Formula  Symmetry  System  Theory  Remark  Result
bare (0001)-oriented ruthenium surface  -  N atom (in C4H12N2Ti; bonded to 2 C and Ti) of the adsorbed product of the step Ti(NMe2)3* → Ti(NMe2)2* + NMe2* (earlier: Ti(NMe2)4 dissociates at its bond to NMe2), 0.99 nm⁻² coverage  r²SCAN+rVV10  the product may have lower forms  bond length N-C 1.44 Å; bond length N-Ti 1.94 Å; height above the adsorbate-free surface's top heavy atom 3.8 Å
CF2 adsorbed on bare amorphous InGaZnO4  -  coverage 0.86 per nm², intact  r²SCAN+rVV10  one small patch, and a learned potential made the glass; at best metastable, as a reacted form is lower in r2SCAN+rVV10; a bond of the surface opens  net Bader charge on the adsorbate 0.14 e; vacuum level shift on adsorption 0.35 eV
β-Ga2O3  C2/m  gallium-site carbon, tetrahedral Ga site, +1 charge state, off-center C, free-carrier scattering neglected, directionally averaged  PBEsol (partly with r²SCAN force constants) + T-matrix and Boltzmann transport  the same calculation in r2SCAN missed its lab check on dopants that give free carriers; the defect's scattering is probably a little low  threshold defect concentration (lowering the lattice thermal conductivity at 300 K by 10%) 4.5e+19 cm⁻³; threshold defect concentration (lowering the lattice thermal conductivity at 300 K by 50%) 7.1e+20 cm⁻³
wurtzite ZnO  -  vacant Zn lattice site, q = -2, n_def = 1 × 10²⁰ cm⁻³, no scattering by free carriers  r²SCAN + T-matrix and Boltzmann transport  this method missed its lab check on dopants that give free carriers; the defect's scattering is probably a little low; the longest shear waves are probably too slow; a lower structure may have been missed; this charge state may not be the stable one; rough, as an atom is too loosely held to be harmonic  mean phonon-defect scattering rate (0.5 THz) 1.0 ns⁻¹; mean phonon-defect scattering rate (1 THz) 13 ns⁻¹
gas-phase dissociative electron attachment e⁻ + ZrCpBr2 → ZrCpBr⁻ + Br  -  -  PBE0-D3(BJ)//ωB97X-D3(BJ)  not checked against measurements; a ground state's spin is unsure  thermochemical threshold energy at 0 K 3.51 eV
gas-phase dissociation Ru(Me-amd)2 → Ru(Me-amd) + Me-amd  -  Me-amd: N,N'-dimethylacetamidinato  PBE0-D3(BJ)//ωB97X-D3(BJ)  not checked against measurements; a ground state's spin is unsure  bond dissociation energy at 0 K 4.44 eV
SiO2(101) surface in the α-cristobalite phase with a silanol number of 4.9 OH/nm² (single silanols)  -  etch step (*CH2)SiF2(CH3) + HF(g) → *CH3 + SiF3(CH3)(g) (HF breaking the last Si-C back bond), 1.63 nm² slab model  transition-state theory on rev-vdW-DF2//r²SCAN+rVV10  r2SCAN+rVV10 missed its lab check on barriers  log10 of the rate of crossing the barrier in s⁻¹ (from the gas at 1 Torr, per free site, 25 °C) -17.3; log10 of the rate of crossing the barrier in s⁻¹ (from the gas at 1 Torr, per free site, 250 °C) -8.7; log10 of the rate of crossing the barrier in s⁻¹ (from the gas at 1 Torr, per free site, 600 °C) -4.1; log10 of the rate constant of crossing the barrier in s⁻¹ (from the adsorbed state, 25 °C) -16.2; log10 of the rate constant of crossing the barrier in s⁻¹ (from the adsorbed state, 250 °C) -3.9; log10 of the rate constant of crossing the barrier in s⁻¹ (from the adsorbed state, 600 °C) 2.7
Cl-terminated Si0.5Ge0.5(100)-(2×1) (one Cl per dimer atom) after adsorption of 6.5 O atoms/nm²  -  removal of one surface atom as GeO(g), A = 1.23 nm² per surface cell  r²SCAN+rVV10  not checked against measurements; a rebuilt layer, which a real surface needn't reach; an upper bound; one random arrangement of the alloy  removal energy (at the easiest site found, with any ligands taken from the surface) 2.47 eV
the gas-phase dissociative ionization e⁻ + BH2Br → BH2⁺ + Br + 2 e⁻  -  -  r²SCAN-D4//ωB97X-D3(BJ)  not checked against measurements  thermochemical threshold energy at 0 K 13.04 eV
TaCp(CO)2 adsorbed on N-terminated ε-TaN(10-11)  -  -  optB88-vdW//rev-vdW-DF2  the same calculation in rev-vdW-DF2 missed its lab check  formation energy (against Ta(s), CH4(g), H2O(g) and H2(g)) 4.65 eV
Σ31 (651)[-111] symmetric tilt grain boundary in CsCl-type IrAl  -  -  r2SCAN meta-GGA  -  shortest Al-Al distance 2.70 Å; shortest Al-Ir distance 2.42 Å; shortest Ir-Ir distance 2.78 Å
an isolated pair of neutral Ne and Cr atoms  -  lowest electronic state found, spin-unrestricted  scalar-relativistic r²SCAN  -  net number of unpaired spins (0.9 Å apart) 0.00; net number of unpaired spins (1 Å apart) 4; net number of unpaired spins (1.1 Å apart) 4; net number of unpaired spins (1.2 Å apart) 4; net number of unpaired spins (1.3 Å apart) 4; net number of unpaired spins (1.4 Å apart) 4
wurtzite Al0.75Sc0.25N with Zn on 6.25% of the cation sites and compensating vacancies on 2.08% of the N sites  -  stress-free, one quasi-random Al33Sc12Zn3N47 cell  DFT (PBEsol)  the same calculation in HSE06 missed its lab check  calculated band gap (counting any defect levels) 1.74 eV
gaseous GeMe(NH2)3  -  name: triamino(methyl)germane  PBE0-D3(BJ)//ωB97X-D3(BJ)  not checked against measurements  vertical ionization energy 8.73 eV; adiabatic ionization energy 8.11 eV
Si(100)-(2×1) surface made up of H–Si–Si–NH2 dimers with all NH2 groups on one side of the row  -  band of the symmetric N-H stretch of NH2 bonded to Si (one mode per cell) at the reacting site after the step N-H* + SiMe3(NMe2) → N-SiMe3* + HNMe2, A_cell = 1.2 nm²  rev-vdW-DF2  the product may have lower forms  harmonic wavenumber 3353 cm-1
anatase TiO2 with 1 Zr for Ti in 8 formula units  -  (101) film at +2% biaxial strain, space group P1, the ideal anatase cell's axes, single domain at 0 K and fixed strain  DFT (PBEsol)  the same calculation in r2SCAN+rVV10 missed its lab check; the cell is polar, so this may be a frozen ferroelectric's response; r2SCAN+rVV10 missed a lab check of how strain shifts anatase's soft mode  polarization induced by 1 MV/cm (normal to the film, in the softer sense) 5.03 μC/cm²; energy density stored at 1 MV/cm (normal to the film, in the softer sense) 2.49 J/cm³